| Formula | Case | Functional | Remark | Result |
|---|---|---|---|---|
| (101) surface of α-cristobalite SiO2 with 4.9 Q³ silanols per nm² | reaction O-H* + Si3H8 → O-SiH2(SiH3)* + SiH4 (first ligand exchange), lateral cell size 1.63 nm² | transition-state theory on r2SCAN+rVV10 | this method missed its lab check on barriers | common logarithm of the rate coefficient in s⁻¹ for reaction from the adsorbed state at T = 300 °C -3.8; common logarithm of the rate coefficient in s⁻¹ for reaction from the adsorbed state at T = 400 °C -1.6 |
| β-Si3N4(0001) with 6.0 NH2 and 6.0 NH per nm² | reaction N-H* + SiMe2(OMe)2 → N-SiMe2(OMe)* + MeOH (first ligand exchange), 1.50 nm² cell | transition-state theory on rev-vdW-DF2//r2SCAN+rVV10 | r2SCAN+rVV10 missed its lab check on barriers; a higher saddle may lie on the way | common logarithm of the rate coefficient in s⁻¹ for reaction from the adsorbed state at T = 100 °C -2.9; common logarithm of the rate coefficient in s⁻¹ for reaction from the adsorbed state at T = 200 °C 0.0; common logarithm of the rate coefficient in s⁻¹ for reaction from the adsorbed state at T = 300 °C 1.8; common logarithm of the rate coefficient in s⁻¹ for reaction from the adsorbed state at T = 400 °C 3.2 |
| otherwise bare Si(001)-(2×1) | reaction SbH2* → SbH* + H* (decomposition of an adsorbed fragment; the group's H moves to a surface Si atom that is three or more bonds from its site, and its Sb atom bonds to a surface Si atom that is bonded to its site) at the two atoms of one dimer (Si-SbH2 and Si-H), lateral cell area of 2.36 nm² | transition-state theory on RPBE//r2SCAN+rVV10 | r2SCAN+rVV10 missed its lab check on barriers; a bare dimer is flat rather than buckled in some state; a spin crossing wasn't calculated; its electronic state is in doubt; the forward barrier counts from a state in which a bond has already changed | decadic logarithm of the kinetic constant in 1/s for an intermediate crossing the barrier at 400 °C 7.4; decadic logarithm of the kinetic constant in 1/s for an intermediate crossing the barrier at 600 °C 8.6; decadic logarithm of the kinetic constant in 1/s for an intermediate crossing the barrier at 800 °C 9.3; decadic logarithm of the kinetic constant in 1/s for an intermediate crossing the barrier at 1000 °C 9.8 |
| Ge(100)-(2×1), with one H on each dimer atom | reaction Ge-H* + ZrCl4 → Ge-ZrCl3* + HCl (ligand exchange on a hydrogen-ended surface), 1.28 nm² cell | transition-state theory on HSE06-D3(BJ)//r2SCAN+rVV10 | not checked against measurements; the products lie above the transition state | log10 of the rate coefficient in s⁻¹ for crossing the barrier out of the adsorbed state at 300 °C 1.1; log10 of the rate coefficient in s⁻¹ for crossing the barrier out of the adsorbed state at 400 °C 2.9 |